Computed values

* HgGeF6 (space group R-3), neutral F vacancy, 32-atom cell, from the pure elements: DFT (PBEsol) defect formation energy 3.61 eV
* CaTl3 (space group Pm-3m), neutral Tl-on-Ca antisite, 32-atom cell: DFT (LDA) density of states N(E) averaged over approximately EF ± 0.4 eV 0.534 states/eV per atom
* Ag2CO3 (space group P21/m), Zr substituting for Ag, 1 in 12: r2SCAN+rVV10 substitution energy E_sub -3.05 eV
* Sr2ZnTeO6 (space group C2/m), Sb substituting for Zn, 1 in 4: DFT (PBEsol) substitution energy E_sub 2.26 eV
* GaAlCu2Se2Te2 (space group C2): hybrid DFT (HSE06) V/N 25.2 Å³/atom
* PdSn, (110) film, about 10 Å thick, with Ge for the outermost Sn: hybrid DFT (HSE06) electron work function 4.37 eV
* Ti3GeN2 (space group P63/mmc): DFT (LDA) density of states N(E) averaged over approximately EF ± 0.4 eV 0.461 states/eV per atom
* alpha-iron, substitutional Pd, 12.5% Pd doping: DFT (r2SCAN) density of states N(E) averaged over approximately EF ± 0.4 eV 0.607 states/eV per atom, spin polarisation near the Fermi level -57.65 %, total spin moment per cell 19.72 μ_B, maximum local spin moment 2.959 μ_B
* Au2ZrMg3 (space group Pmc21), (110)-oriented surface, d_slab = 8.1 Å: DFT (PBEsol) computed Eg 0.00 eV
* InV2 (space group I4/mmm), (110)-oriented surface, d_slab = 4.5 Å: DFT (PBEsol) density of states N(E) averaged over approximately EF ± 0.2 eV 1.231 states/eV per atom
* NbTaC2 (space group P31m), neutral Nb vacancy defect (3-fold site), 36-atom supercell: DFT (r2SCAN) density of states N(E) averaged over approximately EF ± 0.4 eV 0.350 states/eV per atom
* double perovskite OsFeCa2O6 (space group P21/c), neutral F interstitial, 40-atom supercell: DFT (PBEsol) (remark: doubtful) total spin moment per cell 9 μ_B, maximum local spin moment 3.549 μ_B